Calculated properties

Q: What does PBEsol give for the (0 1 0) surface of monoclinic La3Pt4Ge2 (#12) (4.3 Å thin film)?
A: The mean nearest-neighbour distance is 2.596 angstrom, the distance between the top and bottom atomic planes of the slab is 3.412 angstrom and the minimum interatomic distance is 2.496 angstrom.

Task: estimate the PBEsol result for ZnHg2In3P3S3 (Cm).
Answer: enthalpy of formation -0.30 eV per atom

Task: estimate the HSE06 result for the (100) surface of Rb2AgBiCl6 (I4/m) (3.7 Å film).
Answer: VBM depth below vacuum 6.19 eV

Task: estimate the r²SCAN result for trigonal RbCaVI6 (#149).
Answer: total magnetic moment per atom 0.22 μB/atom

Q: What does r²SCAN give for orthorhombic KRbTiBrCl5 (#44) (remark: doubtful)?
A: The electron effective mass m* is 2.46 m₀.

Task: estimate the PET-OMAD-S (machine-learned potential) result for the (11-20) surface of HfPd4Al3 (R-3m) (8.8 Å film).
Answer: surface formation energy 1.36 J m⁻²

Task: estimate the PBEsol result for tetragonal MgRu2Al3 (#123) (remark: without LO-TO splitting).
Answer: highest Γ-point phonon frequency 418 1/cm

Q: What does r²SCAN give for As_Se (site 3 of 4) in monoclinic MgZn2SSe2 (#8) (1/8 substitution) (remark: doubtful: the moment doesn't fit the electron count, so bands are partly filled on this k-mesh)?
A: The computed widest DOS gap near the Fermi level EF is 1.822 eV and the computed energy gap between occupied and unoccupied states is 0.000 eV.

Task: estimate the r²SCAN result for Cu_Co in melilite-type Sr2CoGe2O7 (1/4 substitution).
Answer: net spin magnetic moment per cell 10 μB and highest spin magnetic moment among all atomic sites 2.571 μB

Task: estimate the HSE06 result for orthorhombic AgBC4P2N2 (#35).
Answer: ρ_calc 1.857 g/cm^3, mean nearest-neighbour distance 1.453 angstrom, cell length a 8.277 angstrom, lattice constant b 9.178 angstrom, lattice parameter c 6.043 angstrom and mean nearest-neighbor distance dNN(N) 1.152 angstrom

Q: What does PET-OMat-S (machine-learned potential) give for tetragonal Mg2CdZn2Se5 (#119)?
A: The polycrystalline shear modulus in the Voigt-Reuss-Hill approximation is 19.14 GPa, the polycrystalline Young's modulus (Hill) is 50.69 GPa, the second-order elastic constant C11 is 79.50 GPa, the second-order elastic constant C12 is 24.04 GPa, the second-order elastic constant C13 is 40.06 GPa and the second-order elastic constant C33 is 65.69 GPa.

Task: estimate the PET-OMat-S (machine-learned potential) result for C_B in tetragonal Mg2BeRh5B2 (#127) (1/8 substitution).
Answer: ΔE_sub 1.66 eV

Task: estimate the optB88-vdW result for tetragonal LaIrRhSb2 (#129).
Answer: mean density of states in a window of roughly ±0.4 eV centred on EF 0.626 states/eV per atom

Task: estimate the HISS result for Ni_Al[0] in cubic MgNi2Al (#225) (supercell of 32 atoms).
Answer: mean density of states in a window of roughly ±0.4 eV centred on EF 0.398 states/eV per atom

Task: estimate the r²SCAN result for In_Hg in tetragonal Ag2HgSnTe4 (#121) (1/4 substitution) (remark: doubtful).
Answer: ΔE_sub -0.60 eV

Q: What does HSE06 give for the (1 0 0) surface of tetragonal Ti5Zn2Al (#139) (5.9 Å thin film) (remark: doubtful: it includes the strain energy of another functional's geometry)?
A: The surface formation energy is 1.93 J m⁻².